1. cubic SrF2(111) surface (space group Fm-3m), film thickness 6.6 Å: PBEsol surface formation energy 0.38 J/m2 [observed: surface energy 0.42 J/m² (single crystal, (111) face, cleavage)]
2. TiHfMgO5(001) surface (space group C2/m), film thickness 10.1 Å: SevenNet-l3i5+D3(BJ) (machine-learned potential) surface formation energy 1.84 J/m2
3. bcc In(111) surface, film thickness 8.8 Å: PBEsol (remark: doubtful: it includes the strain energy of another functional's geometry) surface formation energy 0.47 J/m2 [observed: In (I4/mmm): mean surface energy 0.6 J/m²]
4. AlBN2(010) surface (space group Cm), film thickness 6.7 Å: PBE (remark: doubtful: it includes the strain energy of another functional's geometry) surface formation energy 1.97 J/m2
5. WNbTaC3(010) surface (space group Imm2), film thickness 6.7 Å: WC (remark: doubtful: it includes the strain energy of another functional's geometry) surface formation energy 1.78 J/m2
6. AgAu4(10-11) surface (space group R-3m), film thickness 7.4 Å: PBEsol surface formation energy 1.19 J/m2
7. Ti2CN (space group P4/mmm), (110) surface, 6.4 Å film: LDA (remark: doubtful: it includes the strain energy of another functional's geometry) surface formation energy 1.86 J/m2
8. Al2CuIr(110) surface (space group P4/mmm), film thickness 6.3 Å: PBE (remark: doubtful: it includes the strain energy of another functional's geometry) surface formation energy 1.53 J/m2